Calculations on a random solid solution of Ge₀.₇₃₈Si₀.₂₆₂O₂ (P4₂/mnm) with r2SCAN yield a heat of formation of -2.08 eV/atom.